Calculated properties

Cd2SiGeN4 [I-4] was studied in HSE06 hybrid DFT, where its theoretical Eg equals 2.55 eV.
Within vdW-DF-cx, In5PAs2Sb2 [C2/m] is found to have a theoretical Eg of 0.00 eV.
Within HISS, Zr3SiSe [Cmcm] (+2.4% biaxial strain in the (001) plane, other dimensions held) is found to have a theoretical Eg of 0.00 eV.
Within HSE06 hybrid DFT, MgGa2 [R32] is found to have a theoretical Eg of 0.00 eV.
A15 V3Ir [Pm-3n] (+3.6% biaxial strain in the (111) plane) was studied in mTASK, where its theoretical Eg equals 0.00 eV. Measurements on unstrained V3Ir (A15, Pm-3n) find a band gap of 0 eV (a metal, no gap).
zinc aluminum selenide [I-42m] was studied in LC-ωPBE, where its theoretical Eg equals 7.78 eV. In the lab, ZnAl2Se4 (I-4) shows a band gap of 3.5 eV (single crystal, 298 K).
wurtzite Si0.5Ge0.5 was studied in HSE06 hybrid DFT, where its theoretical Eg equals 1.01 eV. In the lab, Si0.5Ge0.5 (alloy, amorphous) shows an optical gap of 1.45 eV (film, hydrogenated a-Si,Ge:H, about 50 at.% Ge, glow discharge, Tauc plot).
Ag5Si [P-62m] was studied in DFT-LDA, where its theoretical Eg equals 0.00 eV.
Within HSE06 hybrid DFT, Ba2Ag5LaSe5S [Cm] (-0.5% biaxial strain in the (010) plane) is found to have a theoretical Eg of 2.03 eV.
Within DFT (PBEsol), BaPdCuGa [R3m] (+3% biaxial strain in the (0001) plane, other dimensions held) is found to have a theoretical Eg of 0.00 eV.
Within r2SCAN0+SOC, HfTi3N4Br4 [Pm] is found to have a theoretical Eg of 2.47 eV.
Within HLE17, Cd3Hg5S6Se2 [P3m1] is found to have a theoretical Eg of 0.32 eV.
Within DFT-LDA, ZnGeS3 [R-3] (remark: doubtful: it relaxed to a cell whose proportions differ from the given one's by over 8%) is found to have a theoretical Eg of 0.79 eV.
GeSbS3 [R3m] was studied in HSE03+SOC, where its theoretical Eg equals 0.00 eV.
Within r2SCAN meta-GGA, CsAg2Cl2I [P2_1/m] is found to have a theoretical Eg of 2.69 eV.
Within HSE03, NiAs-type SnCu [P63/mmc] (+1.2% biaxial strain in the (10-10) plane) is found to have a theoretical Eg of 0.00 eV.